Simulation summary

Q: What does HSE06 give for a zinc substitutional on indium in bixbyite In2O3 (charge +1, spin 1, on the In site with 6 O at a mean 2.19 Å, about C2 symmetry, nucleus: In with 6 O at 2.14 to 2.21 Å, 2.16 Å from the atom with the most spin, mean of 2 alike) (remark: a lower, rearranged state exists)?
A: The quadrupolar coupling constant C_Q of ¹¹⁵In is -86.3 MHz, the electric field gradient asymmetry parameter is 0.28, the spin density integrated over the atom's Voronoi cell is -0.010 electrons, the s-projected spin magnetization within the atom's PAW sphere is -0.006 electrons, the atomic p spin population ρ_p (PAW sphere) is -0.008 electrons and the integrated d spin density inside the atomic PAW sphere is -0.001 electrons.

Q: What does r2SCAN on HSE06 geometries give for a silicon substitutional on gallium paired with a zinc-on-gallium antisite in InGaZnO4 (space group P2/m) (Ga and Zn ordered in rows, charge +1, spin 1/2, about C1 symmetry, nucleus: In with 6 O at 2.16 to 2.23 Å, 4.63 Å from the atom with the most spin)?
A: The quadrupolar coupling constant C_Q of ¹¹⁵In is 176 MHz and the spin density integrated over the atom's Voronoi cell is -0.001 electrons.